Computed values

Co1 O1 Pd1 S1 (R3m, rhombohedral), +2% equibiaxial strain in (11-20) / WC (remark: doubtful) / density of states within about 0.2 eV of the Fermi energy 0.455 states/eV per atom
N1 W1 (P6₃/mmc, hexagonal) / PBE / density of states within about 0.2 eV of the Fermi energy 0.325 states/eV per atom
ReO3-type WO₃, uniaxial strain ε = -4.5% along [001] / PBE / lowest optical phonon frequency at Γ (imaginary shown as negative) -356.1 cm⁻¹
β-tridymite SiO₂, +1.2% equibiaxial strain in (0001) / PBE+D3 / theoretical bandgap energy 5.33 eV; vs experiment: unstrained SiO2 (amorphous, fused silica): band gap = 8.9 eV
Cs1 Mn2 P2 (I4/mmm, tetragonal), +1.6% equibiaxial strain in (001) / PBEsol / out-of-plane strain ε⊥ for the (001) orientation -1.187 %
In1 O8 Si2 Ta1 (I-4m2, tetragonal) / MACE-MPA-0 (machine-learned potential) (remark: without LO-TO splitting) / highest-frequency Γ mode without LO–TO splitting 978 cm⁻¹
Na1 Nb1 Se2 (P6₃/mmc, hexagonal) / PBEsol / theoretical minimum direct band gap 1.212 eV
Pt1 S2 Se2 W1 (P3m1, trigonal) / rev-vdW-DF2 / formation energy from the elements -0.38 eV atom⁻¹
Cd2 Mg1 S3 (P6₃mc, hexagonal) / PET-OMAD-S+D3(BJ) (machine-learned potential) / K0 63 GPa
Cu1 Mg1 O2 (P-6m2, hexagonal) / SevenNet-l3i5 (machine-learned potential) / volume per atom 11.2 Å^3/atom
PtRhAl4 (P4/mmm), +4.5% uniaxial strain along [100], other dimensions held / PBEsol / mean nearest-neighbor separation 2.570 Å / shortest Pt–neighbor distance in the first coordination shell 2.566 Å / longest Pt–X distance (X = first-shell neighbor) 2.776 Å
zincblende BaS / PBE / formation energy from the elements -1.88 eV atom⁻¹; vs experiment: BaS (Fm-3m): formation enthalpy = -460 kJ/mol (298 K)
Be1 Cd1 Mg2 S4 (Cm, monoclinic) / PBEsol (remark: without LO-TO splitting) / highest-frequency Γ mode without LO–TO splitting 503 cm⁻¹
S2 Se1 Zn3 (I-4m2, tetragonal) / MACE-MPA-0 (machine-learned potential) / volume per atom 21.3 Å^3/atom
Co1 Pt1 (Pm-3m, cubic) / EAM (force field) (remark: doubtful: the cell is unstable against strain in DFT) / K0 233 GPa
ordered W₀.₇₅Mo₀.₂₅SeTe (Pmm2, orthorhombic), uniaxial strain ε = -1% along [001] / PBE+D3(BJ) / E(ε) − E(0) 1.141 meV atom⁻¹ / uniaxial stress (+ tensile, − compressive) -1.559 GPa
SnGe7Se8 (Cm), +1.6% biaxial strain in the (001) plane / GLLB-SC (remark: doubtful: the k-points may have missed a band edge, or a crossing of bands) / average electron effective mass 0.62 m_0
Si5Ge11 (P3m1) / GFN1-xTB (tight binding) / volume per atom 23.6 Å^3/atom
Co7Ge4 (P-6m2), +1% biaxial strain in the (0001) plane / SevenNet-0 (machine-learned potential) / volume per atom 12.5 Å^3/atom
C1 Ge2 O2 (I-4m2, tetragonal), -3% equibiaxial strain in (001) / LDA / volume per atom 11.2 Å^3/atom
ordered CuIn₀.₅Ga₀.₅O₂ (P2/m, monoclinic) / LDA (remark: without LO-TO splitting) / highest-frequency Γ mode without LO–TO splitting 706 cm⁻¹
FeIrNi2 (Fm-3m) / PBE (remark: doubtful) / formation energy from the elements 0.26 eV atom⁻¹
Cr1 O9 W2 (P-3m1, trigonal) / PBEsol / density 5.996 g/cc / mean nearest-neighbor separation 1.843 Å / length of lattice vector a 5.276 Å / unit-cell edge length c 6.474 Å / average of the 6 shortest interatomic distances from the Cr site 1.803 Å
Cd1 Mn1 Te2 (I-42d, tetragonal) / MACE-MPA-0 (machine-learned potential) (remark: not the ground state) / formation energy from the elements -0.32 eV atom⁻¹
Co1 Cu1 Ta1 (Cmcm, orthorhombic) / PBEsol / length of lattice vector a 4.704 Å / unit cell dimension b 8.291 Å / unit-cell edge length c 7.829 Å / density 13.20 g/cc / mean nearest-neighbor separation 2.486 Å / shortest Cu–neighbor distance in the first coordination shell 2.325 Å
Mo1 Te2 V1 (P-3m1, trigonal) / MACE-MPA-0 (machine-learned potential) (remark: without LO-TO splitting) / highest-frequency Γ mode without LO–TO splitting 162 cm⁻¹
C6 Si5 Zr1 (P3m1, trigonal) / WC / volume per atom 11.4 Å^3/atom
Sn3Si (P3m1), -1% biaxial strain in the (0001) plane / GFN1-xTB (tight binding) / volume per atom 30.6 Å^3/atom
CaAl2ZrO6 (R32) / PBE / theoretical minimum direct band gap 3.731 eV
4H-SiC (P6₃mc, hexagonal), +4.5% equibiaxial strain in (0001) / PBE / static dielectric constant ε0 11.1; vs experiment: unstrained SiC (4H, P63mc): static permittivity = 9.7 (300 K)
Ru7Pt (P4/mmm) / vdW-DF / density of states within about 0.2 eV of the Fermi energy 1.540 states/eV per atom / spin polarization P close to the Fermi level -1.42 % / maximum local spin moment 0.553 Bohr magnetons
ordered Hf₀.₅Zr₀.₅O₂ (Pmmn, orthorhombic), -0.8% equibiaxial strain in (001) / MACE-MPA-0 (machine-learned potential) / volume per atom 11.4 Å^3/atom